DFT results

formula	space group	case	method	remark	result
TiNbO4	I-4m2, no. 119	-	PBEsol	-	V/N 12.1 Å³ per atom
Zn4TeSSe2	Cm, no. 8	-	PBE+U	doubtful: it includes the strain energy of another functional's geometry	ΔE_mix vs. Cm Zn2SSe and Cm Zn2TeSe 22.34 meV atom⁻¹
Mg4Zn3O7	R3m	-	LDA	-	calculated widest gap in the density of states around E_F 2.006 eV; calculated HOMO-LUMO gap 2.006 eV
PbBiFeTiO6	Imm2, no. 44	-	HSEsol	-	calculated band gap E_g 2.51 eV
LaCo2Ge (11-20)	R-3m, no. 166	t_film = 4.0 Å	vdW-DF	-	electron work function 2.84 eV
Mg3SSe2 (11-20)	P3m1, no. 156	t_film = 8.3 Å	PBE0@PBE	-	calculated band gap E_g 4.57 eV
yttrium oxyselenide (11-20)	P-3m1, no. 164	t_film = 3.8 Å	PBE	-	surface energy γ 0.88 J/m^2
InGaS3	Cm	(010) surface, 7.7 Å film	PBEsol	-	E_vac − E_VBM 6.32 eV
Y3Ru (100)	Pnma, no. 62	t_film = 10.8 Å	PBEsol	-	average distance from each atom to its closest neighbor 2.741 Å; slab thickness d between the centres of the outermost atoms 9.152 Å; minimum atomic pair distance r_min 2.597 Å
CdZnO2	P3m1, no. 156	-	PBEsol	doubtful	G_VRH 24.16 GPa; polycrystalline Young's modulus (Hill) 67.82 GPa; elastic constant C11 143.8 GPa; elastic constant C12 93.66 GPa; elastic constant C13 98.12 GPa; elastic constant C33 200.5 GPa
HfTiN (100)	Cmmm, no. 65	t_film = 13.9 Å	PBEsol	-	surface energy γ 2.31 J/m^2
Hf2SSeTe2	Cm, no. 8	neutral Te_{i}, 36-atom supercell, elemental reference states	r2SCAN	doubtful: it includes the strain energy of another functional's geometry	E_f 2.78 eV